At the PBEsol (partly with r2SCAN force constants) + T-matrix and Boltzmann transport level, a vacancy on In's site in ZnInGaO4 (R3m) (ordered model, charge -3, no free-carrier scattering, 1e20 defects/cm³, 300 K, relaxation-time approximation) (remark: the same calculation in r2SCAN missed its lab check on dopants that give free carriers; the defect's scattering is probably a little low; the real, disordered material conducts heat much less well; a lower structure may have been missed; this charge state may not be the stable one) shows a phonon mean free path at 50% cumulative thermal conductivity of 180 nm.